Simulation summary

Crystal  System  Functional  Remark  Result
polar o-ZrO2 co-doped on the cation sublattice with Ba (3.12%) and W (3.12%)  cell and ions relaxed to zero stress, single Zr30BaWO64 SQS cell, single-domain state, 1 along the long axis, 3 along P measured from the fluorite phase  DFT-LDA  not checked against measurements; uncertain, as one strain is very soft  piezoelectric modulus d33 -4.8 pm/V; piezoelectric modulus d31 -2.8 pm/V; piezoelectric modulus d32 -1.7 pm/V; piezoelectric modulus d15 -2.3 pm/V; piezoelectric modulus d24 10.8 pm/V
wz-Zn0.67Mg0.33O alloyed with S at an anion fraction of 8.33%  stress-free, Zn32Mg16O44S4 SQS supercell, one configuration, monodomain  r2SCAN meta-GGA  the same calculation in r2SCAN+rVV10 missed its lab check  piezoelectric modulus d33 12.9 pm/V; piezoelectric modulus d31 -6.0 pm/V; piezoelectric modulus d15 -10.5 pm/V; effective piezoelectric coefficient d33,f of a clamped film along c 6.84 pm/V
polar o-HfO2 co-doped on the cation sublattice with Mg (6.25%) and Nb (12.5%)  cell and ions relaxed to zero stress, single Hf26Nb4Mg2O64 SQS cell, single-domain state, 1 along the long axis, 3 along P measured from the fluorite phase  DFT-LDA  not checked against measurements  piezoelectric modulus d33 -2.4 pm/V; piezoelectric modulus d31 -2.6 pm/V; piezoelectric modulus d32 -2.0 pm/V; piezoelectric modulus d15 -2.0 pm/V; piezoelectric modulus d24 8.2 pm/V; effective piezoelectric coefficient d33,f of a clamped film along c -3.89 pm/V
polar o-HfO2 co-doped on the cation sublattice with Sr (3.12%) and Ta (6.25%)  cell and ions relaxed to zero stress, single Hf29Ta2SrO64 SQS cell, single-domain state, 1 along the long axis, 3 along P measured from the fluorite phase  HSE06 hybrid DFT  not checked against measurements  piezoelectric modulus d33 -1.6 pm/V; piezoelectric modulus d31 -4.8 pm/V; piezoelectric modulus d32 -1.4 pm/V; piezoelectric modulus d15 -3.4 pm/V; piezoelectric modulus d24 6.2 pm/V; effective piezoelectric coefficient d33,f of a clamped film along c -3.30 pm/V